formula & space group & system & theory & remark & lowest plasmon energy for the most conductive or the average polarisation [eV] \\
\hline
rhombohedral Li₂Y₂S₃ & R3̄m & wavelength: 633, thickness: 10 & PBEsol, for the best-conducting or the mean polarisation & - & 2.63 \\
tetragonal Cs₂AgCl₄ & I4/mmm & - & r2SCAN, for the best-conducting or the mean polarisation & - & 1.53 \\
CaTl3 & Pm-3m & - & r2SCAN, for the best-conducting or the mean polarisation & - & 10.43 \\
Mg3Zn & Cmcm & - & r2SCAN, for the best-conducting or the mean polarisation & - & 11.54 \\
BaRh2P2 & I4/mmm & wavelength: 633, thickness: 10 & r2SCAN+rVV10, for the best-conducting or the mean polarisation & - & 11.47 \\
rhombohedral Na₂Li₂Cu₄S₅ & R3̄m & wavelength: 800, thickness: 10 & r2SCAN, for the best-conducting or the mean polarisation & - & 2.00 \\
tetragonal NaSrHg₂ & P4/mmm & - & r2SCAN, for the best-conducting or the mean polarisation & - & 6.73 \\
tetragonal BaRhSn₂Sb & I4mm & wavelength: 633, thickness: 10 & PBEsol, for the best-conducting or the mean polarisation & - & 12.03 \\
tetragonal YCoC & P4₂/mmc & - & r2SCAN+rVV10, for the best-conducting or the mean polarisation & - & 16.16 \\
VNiSb & P63/mmc & - & r2SCAN, for the best-conducting or the mean polarisation & above a zero of ε1 at 1.20 eV that is too damped to count & 19.15 \\
cubic AuGa₄ & Im3̄m & - & r2SCAN, for the best-conducting or the mean polarisation & - & 12.73 \\
orthorhombic Ca₄NiAu & Pmc2₁ & - & r2SCAN, for the best-conducting or the mean polarisation & - & 4.52 \\
orthorhombic NiAlSi & Pnma & - & r2SCAN, for the best-conducting or the mean polarisation & - & 19.38 \\
cubic MgZrPt & F4̄3m & wavelength: 633, thickness: 10 & PBEsol, for the best-conducting or the mean polarisation & - & 13.33 \\
monoclinic Ba₂N₂Te & C2/m & - & r2SCAN+D3, for the best-conducting or the mean polarisation & - & 1.87 \\
orthorhombic Au₂BiP₂ & Cmcm & - & r2SCAN, for the best-conducting or the mean polarisation & - & 17.11 \\
PdTe & R3m & - & r2SCAN, for the best-conducting or the mean polarisation & - & 6.97 \\
Pt2NiGe & I4/mcm & wavelength: 633, thickness: 10 & PBE, for the best-conducting or the mean polarisation & - & 15.69 \\
cubic ordered LiIn₀.₅Ga₀.₅ & F4̄3m & - & r2SCAN, for the best-conducting or the mean polarisation & - & 12.41 \\
cubic ScRu₃C & Pm3̄m & - & r2SCAN, for the best-conducting or the mean polarisation & - & 10.20 \\
hexagonal K₃Cu₄Se₄ & P6̄m2 & - & r2SCAN+rVV10, for the best-conducting or the mean polarisation & - & 1.58 \\
tetragonal SrPt₂Ge₂ & I4/mmm & wavelength: 633, thickness: 10 & r2SCAN, for the best-conducting or the mean polarisation & above a zero of ε1 at 1.93 eV that is too damped to count & 14.32 \\
Na2Zr5Se8 & C2/m & - & r2SCAN, for the best-conducting or the mean polarisation & - & 1.98 \\
tetragonal SrNb₂O₅ & I4₁/amd & wavelength: 633, thickness: 10 & PBEsol, for the best-conducting or the mean polarisation & - & 2.19 \\
tetragonal NaBe₂As₂ & I4/mmm & - & r2SCAN+rVV10, for the best-conducting or the mean polarisation & - & 2.55 \\
cubic LiAuSn & F4̄3m & - & r2SCAN, for the best-conducting or the mean polarisation & - & 3.31 \\
CrB-type tantalum monoboride & - & - & r2SCAN, for the best-conducting or the mean polarisation & - & 23.39 \\
AcTh2BiSb2 & P-3m1 & wavelength: 633, thickness: 10 & r2SCAN, for the best-conducting or the mean polarisation & - & 1.15 \\
tetragonal BaSbTe₂ & P4/mmm & wavelength: 532, thickness: 10 & PBEsol, for the best-conducting or the mean polarisation & - & 13.22 \\
orthorhombic Sr₂Pt & Pnma & wavelength: 633, thickness: 10 & r2SCAN, for the best-conducting or the mean polarisation & - & 2.79 \\
tetragonal CaPo₆Te₂ & P4/nmm & - & r2SCAN, for the best-conducting or the mean polarisation & above a zero of ε1 at 4.93 eV that is too damped to count & 14.04 \\
LiCo2P2 & I4/mmm & - & r2SCAN, for the best-conducting or the mean polarisation & - & 21.55 \\